Calculated properties

[PBEsol on r2SCAN+rVV10 geometries] isolated slab with 6 metal-atom layers built from bulk P42/nmc Hf0.5Zr0.5O2 in the (110) orientation, indices based on a 3.6 × 3.6 × 5.2 Å unit cell, layered Hf/Zr ordering, 2 adsorbed NH3 per face, 26 Å² surface cell (remark: not checked against measurements; the bare film is only metastable; it may have no barrier to the lower form; only metastable): average adsorption energy E_ads per NH3 molecule, referenced to the clean slab (negative if favourable) = -0.875 eV
[r2SCAN] c-boron nitride, Be-for-B substitution (Be_B), charge state -1 (remark: such values missed their lab check, which had only other elements): initial-state B 1s core-level shift (CLS) in binding energy vs. pristine bulk, mean over 11 atoms 2.5 Å from the defect centre = -0.79 eV
[r2SCAN] lanthanum and chlorine co-doped monoclinic Hf0.5Zr0.5O2 (P21/c) with cation-site and anion-site dopant fractions of 6.25% and 3.12% respectively, 0 GPa, Hf15Zr15La2O62Cl2 quasirandom supercell, single configuration (remark: not checked against measurements): tr(ε_∞)/3 = 4.76
[r2SCAN] added Re atom in a-NbN, starting positions at the largest voids, after relaxation, mean over sites (remark: a learned potential made the glass): QTAIM charge of Re at the equilibrium position = 0.24 e, Bader volume of Re at its equilibrium site = 17.3 Å³, atomic magnetic moment of Re at a local energy minimum = 0 μB, d_NN of Re at its relaxed site = 2.02 angstrom